Calculated properties

Crystal & Space group & System & Method & Remark & Result \\
\hline
Ge–H bond cleavage in GeH3-H by OH⁻ in aqueous solution & - & 3 extra explicit H2O, [etchant] = 1 M, associative pathway & r2SCAN-D4/SMD//B3LYP-D4 & this method missed its lab check & Gibbs energy of the reactant complex relative to the separated reactants (25 °C) 29.6 kJ/mol; Gibbs energy of the first intermediate relative to the separated reactants (adduct, 25 °C) 105.2 kJ/mol; Gibbs energy of the second intermediate relative to the separated reactants (with the bond broken and a new group on the center, 25 °C) 103.2 kJ/mol; Gibbs energy of the third transition state relative to the separated reactants (H transfer, 25 °C) 99.8 kJ/mol; Gibbs energy of the product complex relative to the separated reactants (25 °C) 10.2 kJ/mol \\
the reaction Mo(acac)3* + H* → Mo(acac)2* + Hacac* on Mo(110) & - & Hacac: acetylacetone (enol), acac: acetylacetonate & r2SCAN+rVV10//rev-vdW-DF2 & the same calculation in rev-vdW-DF2 missed its lab check; the saddle is only one stage's, and another may be higher; a much lower path may exist; DFT didn't follow the whole path & activation barrier from the separately adsorbed reactants 2.52 eV \\
W4/Ru(0001) & - & unreacted with the surface & PBEsol & the same calculation in r2SCAN+rVV10 missed its lab check & energy of the heaped or upright form less the flat-lying form 0.65 eV \\
gas-phase dissociative ionization e⁻ + Al(iPr)Cl → AlCl⁺ + iPr + 2 e⁻ & - & - & CCSD(T)//ωB97X-D3(BJ) & not checked against measurements & thermochemical threshold energy at 0 K 10.29 eV \\
Si-Si bond-breaking attack of HF2⁻(aq) on the SiH2(OH)-SiH3 cluster model of silicon & - & 3 extra explicit H2O, [etchant] = 1 M, associative pathway & LC-ωPBE-D3(BJ)/SMD//B3LYP-D4 & this method missed its lab check; the change with temperature is unreliable & log10 of the Eyring rate per bond in s⁻¹ (80 °C, 1 mol/L of etchant) -0.5 \\
amorphous Si3N4 with 4.3 NH2 and 4.3 NH per 100 Å² of surface & - & reaction N-H* + Ta(NtBu)(NMe2)3 → N-Ta(NtBu)(NMe2)2* + HNMe2 (Ta(NtBu)(NMe2)3 = (tert-butylimido)tris(dimethylamido)tantalum), 1.16 nm² supercell & rev-vdW-DF2//r2SCAN+rVV10 & r2SCAN+rVV10 missed its lab check on barriers; crowded by its periodic images; its edge-sharing tetrahedra may be unusually reactive; one patch of a glass that a learned potential made; the slab has a lower form & activation barrier (from the adsorbed state) 0.57 eV; transition-state energy (relative to the separated reactants) -0.41 eV \\
AlMe2Cl adsorbed on hydroxylated β-Ga2O3(010), with 5.8 terminal OH and 5.8 bridging OH per nm² & - & molecular adsorption, coverage 0.73 nm⁻² & r2SCAN+rVV10 & - & deformation energy of the surface 0.77 eV; deformation energy of the adsorbate 0.64 eV; interaction energy of the deformed adsorbate and surface -3.45 eV; nonlocal dispersion term of the adsorption energy -0.37 eV \\
aqueous reaction of water with the SiGe model cluster Ge(SiH3)2(OH)-SiH3 that breaks the Ge–Si bond & - & pure water, 3 explicit water molecules added, direct reaction, no adduct formed & ωB97M-V/C-PCM//B3LYP-D4 & this method missed its lab check; ωB97M-V's barriers for Ge and SiGe are far above those from measured etch rates & Gibbs energy barrier at 25 °C (largest rise from the reactants or any minimum reached first) 170.7 kJ/mol; log10 of the Eyring rate per bond in s⁻¹ (25 °C, in pure water) -17.1 \\
MgO in the rock-salt structure with Be occupying 1 of the 16 Mg sites in the cell & - & (111) film at -1% biaxial strain, space group Cm, pseudocubic axes a ≤ b ≤ c & PBEsol & the same calculation in PBEsol on the r2SCAN+rVV10 structure missed its lab check & optical permittivity along a 3.18; optical permittivity along b 3.18; optical permittivity along c 3.19 \\
the reaction CH2OH* → CHOH* + H* on Al-terminated Al3Ta(110) & - & - & r2SCAN+rVV10//rev-vdW-DF2 & the same calculation in rev-vdW-DF2 missed its lab check & activation barrier from the adsorbed reactant 1.60 eV \\
fluorinated α-Al2O3(0001), with 15.3 bridging F per nm² & - & etch step *AlF3 + *O + HF(g) + H2O(g) → *AlF3-F + *O-H + H2O(g) (HF splitting its H-F bond over AlF3 and O, with H2O as the proton's relay), 1.37 nm² surface cell & RPBE//r2SCAN+rVV10 & not checked against measurements & co-adsorption energy of both molecules before reaction (negative if bound) -0.21 eV \\
freestanding ZrO2 membrane with (100) faces and 2 cation layers, derived from the polar oIII polymorph (Pca2_1) & - & bulk P along [001], H2O surface density of 2 per 26 Å² on each of the two faces & HSE06 on r2SCAN+rVV10 geometries & not checked against measurements; sensitive to the arrangement of H; the k-mesh can miss a band edge & electron affinity (from the bulk band edge, mean of both faces) 1.37 eV \\
Ir substituting for one Ni atom at a depth of 4.2 Å in Al/Ni-terminated NiAl(110) & - & - & r2SCAN+rVV10 on rescaled rev-vdW-DF2 geometries & the same calculation in rev-vdW-DF2 missed its lab check on pure metals & substitution energy (Ir taken from solid Ir, Ni returned to ferromagnetic solid Ni) -0.54 eV \\
a-InGaZnO4 (cooling rate 270 K/ps) & - & O atom (bonded to 3 In and 1 Zn; 3.78 Å from the defect) at interstitial H (charge +1; as a hydroxyl; nearest metals Zn at 2.6 Å, Zn at 2.6 Å, Zn at 2.7 Å, In at 2.9 Å and Ga at 3.1 Å) & LAK on r2SCAN geometries & such values missed their lab check; a learned potential made the glass & quadrupole coupling C_Q of ¹⁷O -1.61 MHz \\
a free-standing (101) film of 5 cation layers cut from tetragonal (P42/nmc) Hf0.5Zr0.5O2 & - & indexed on a 3.6 × 3.6 × 5.2 Å cell, Hf and Zr in alternate planes, with 1 × (O replaced by 2 F) on each face per 45 Å² cell & one-shot HSE06 on r2SCAN+rVV10 orbitals and geometries & not checked against measurements & surface energy (mean of both faces, relative to the crystal and free HF and H2O at 0 K) 0.3 J/m²; energy relative to the bulk monoclinic (P21/c) phase and free HF and H2O at 0 K 210.8 meV per cation; energy of the crystal that it was cut from relative to the bulk monoclinic (P21/c) phase 125.9 meV per cation; energy change from the bare film (per O replaced by 2 F, taking up HF and giving off H2O, negative if favorable) -2.471 eV; change in ionisation energy from the bare film (from the bulk band edge, mean of both faces) 0.78 eV \\
amorphous SiO2 with 4.1 OH per nm² & - & reaction O-H* + SiH2I2 → O-SiH2I* + HI, 1.45 nm² cell & r2SCAN+rVV10 & not checked against measurements; one patch of a glass that a learned potential made; the slab has a lower form & reaction energy (from the separated reactants to the adsorbed products) -0.64 eV; reaction energy (from the separated reactants to the separated products) -0.38 eV; desorption energy of the gaseous product 0.25 eV \\
Hf0.5Zr0.5O2:Ti (Pca2₁, Ti on 6.25% of cation sites) & - & Hf15Zr15Ti2O64 SQS (one configuration), (001) film strained biaxially by -1%, collective polarization reversal, o-t-o path & LDA & not checked against measurements & switching barrier 58.7 meV per formula unit; energy of the reversed state relative to the start, with the dopants left in place 2.4 meV per formula unit; spontaneous polarization (half the charge switched along c) 60.4 μC/cm² \\
reaction Cu(dmap)2* → Cu(dmap)* + dmap* on Al-terminated θ-CuAl2(001) precovered with 15.9 Al per nm² & - & 1.83 nm² cell, dmap: 1-dimethylamino-2-propoxide & optB88-vdW//rev-vdW-DF2 & the same calculation in rev-vdW-DF2 missed its lab check on clean surfaces' barriers; the surface itself rearranges & energy of the transition state relative to the gas-phase reactant -4.49 eV; energy of the transition state less that on the clean surface, both relative to the gas 0.26 eV \\
zinc-blende GeSi & F-43m & C on Ge's site & r²SCAN & - & Bader charge of the C atom (defect charge 0) -2.39 e \\
La-substituted wurtzite GaN (16.7% cation-site substitution) & - & (0001) thin film, in-plane biaxial strain -1%, one Ga40La8N48 quasirandom supercell, homogeneous ferroelectric switching along the path through the planar h-BN-like configuration & PBEsol & not checked against measurements & switching barrier 442.9 meV per formula unit; energy of the reversed state relative to the start, with the dopants left in place 9.9 meV per formula unit; spontaneous polarization (half the charge switched along c) 124.1 μC/cm² \\
fluorinated m-HfO2(001) with 7.6 bridging F/nm² & - & surface Hf atom (bonded to 4 O and 2 F, and to Cl of the adsorbate; 0.9 Å below the adsorbate-free surface's top heavy atom) beside reacted SiMe3Cl (split into C3H9Si (on O) and Cl (on Hf)), adsorbate coverage of 0.95 per nm² & PBEsol ΔSCF on r2SCAN+rVV10 geometries & its lab check passed, but had no case like this; one of several forms of this termination; the surface is metastable, as it has a lower form; other products may be lower; less sure for a transition metal in a compound & core-level Hf 4f7/2 binding-energy shift (relative to the substrate's own line) 0.45 eV \\
gas-phase electron-impact dissociative ionization IrI4 + e⁻ → I⁺ + IrI3 + 2e⁻ & - & - & B2GP-PLYP-D3(BJ)//ωB97X-D3(BJ) & not checked against measurements; includes a large, rough spin-orbit shift; a ground state's spin is unsure & thermochemical threshold energy at 0 K 12.39 eV \\
AlAs & F-43m & under (111)[11-2] shear, all other stress components relaxed & r²SCAN & - & strain energy (at 42% shear strain) 283.4 meV/atom; strain energy (at 45.5% shear strain) 318.2 meV/atom; strain energy (at 49% shear strain) 351.7 meV/atom \\
the gas-phase reaction Al(N(CH3)2)(C2H5)2 → AlH(C2H5)2 + CH3NCH2 & - & - & r2SCAN-D4//PBE0-D3(BJ) & the same calculation in ωB97M-V missed its lab check on main-group barriers; the saddle lies below the separated products & activation enthalpy at 298 K (one step) 141.5 kJ/mol \\